DFT results

formula & space group & case & theory & remark & result \\
\hline
Mn4Co8ZnIn3 & Pm-3m & - & HISS & - & N(E) within ~0.4 eV of E_F 0.260 states/eV per atom; spin polarization around the Fermi energy -20.36 %; maximum site-projected spin moment 4.083 μ_B \\
monoclinic WCr₃B₄ & Pc, no. 7 & (001)-plane biaxial strain: +2.4% & MGGAC & - & N(E) within ~0.4 eV of E_F 0.563 states/eV per atom \\
monoclinic MoPtO₄ & P2/c, no. 13 & - & MS-PBEl & - & N(E) within ~0.4 eV of E_F 0.392 states/eV per atom \\
rhombohedral NiNb₇ & R3̄m, no. 166 & - & vdW-DF2 & - & N(E) within ~0.4 eV of E_F 1.004 states/eV per atom \\
B13N2 & R-3m & - & LAK & - & N(E) within ~0.4 eV of E_F 0.173 states/eV per atom \\
orthorhombic Ru₂PtCo₂Mn₃ & Fmm2, no. 42 & - & PBEsol & not the ground state & N(E) within ~0.4 eV of E_F 1.211 states/eV per atom; maximum site-projected spin moment 2.244 μ_B \\
orthorhombic Bi₄Zr₄Cd₃Mg & Amm2, no. 38 & - & PBEsol & doubtful & N(E) within ~0.4 eV of E_F 0.480 states/eV per atom \\
tetragonal Zn₆AuMn & P4/mmm, no. 123 & FM & vdW-DF-cx & - & N(E) within ~0.4 eV of E_F 0.353 states/eV per atom; spin polarization around the Fermi energy -21.40 %; maximum site-projected spin moment 2.842 μ_B \\
rhombohedral Zr₅Hf₂C₃N₄ & R3m, no. 160 & - & PBEsol & - & N(E) within ~0.4 eV of E_F 0.244 states/eV per atom \\
triclinic AuCu₂Ag₅ & P1, no. 1 & - & PBEsol & - & N(E) within ~0.4 eV of E_F 0.282 states/eV per atom; energy relative to the Pmm2 ordering 13.03 meV/atom \\
trigonal SnNbTiS₆ & P3̄1c, no. 163 & - & LDA & doubtful: the average over energy may be far from the value at the Fermi level itself, and can even change the other way & N(E) within ~0.4 eV of E_F 0.277 states/eV per atom \\
orthorhombic Al₅Ni₆Si & Cmmm, no. 65 & - & BLYP & - & N(E) within ~0.4 eV of E_F 0.371 states/eV per atom \\